r²SCAN run on monoclinic Ba2S8Zr3 in C2/m, monoclinic finished: shear modulus = 16 GPa, Young's modulus E = 44 GPa
r²SCAN run on tetragonal CaZn12 in I4/mmm, tetragonal finished: shear modulus = 47 GPa, Young's modulus E = 119 GPa
r²SCAN run on hexagonal NiPdSi in P-62m, hexagonal finished: shear modulus = 70 GPa, Young's modulus E = 189 GPa
r²SCAN run on CoPt5 in Cmmm finished: shear modulus = 88 GPa, Young's modulus E = 236 GPa
r²SCAN run on hexagonal B2Ni13Pr3 in P6/mmm, hexagonal finished: shear modulus = 73 GPa, Young's modulus E = 189 GPa
r²SCAN run on monoclinic Cl6K2Sn finished: shear modulus = 5 GPa, Young's modulus E = 13 GPa
r²SCAN+U run on orthorhombic Ba2CuO3 in Immm, orthorhombic finished: shear modulus = 41 GPa, Young's modulus E = 107 GPa
r²SCAN run on hexagonal Ga3Gd in P63/mmc, hexagonal finished: shear modulus = 48 GPa, Young's modulus E = 119 GPa